Crystal & Space group & Case & Method & Magnetization M [μB per atom] \\
\hline
trigonal Mn$_2$PBr & #156 & keeping the Mn$_2$PI lattice & rev-vdW-DF2 & 0.0 \\
monoclinic TaFeO$_2$Se$_2$ & #10 & -0.75% strain applied along the [001] axis & AM05 & 0.0 \\
MnP-type iron monoarsenide & - & (010) biaxial strain, ε = -2.4% & DFT-r2SCAN & 0.0 \\
RbCaNi4As4 & P4/mmm & - & DFT-PBE & 0.0 \\
rhombohedral Gd$_2$SeP & #166 & +1.5% biaxial strain in (0001), no Poisson relaxation & DFT-PBE & 0.0 \\
tetragonal WCo$_6$Ba$_4$O$_{16}$ & #119 & - & PBE+U & 0.5 \\
CdI2-type vanadium(IV) telluride & - & +1% strain applied along the [0001] axis & PBE+D3(BJ) & 0.2 \\
tetragonal Al$_2$PtCo & #123 & - & DFT-PBE & 0.2 \\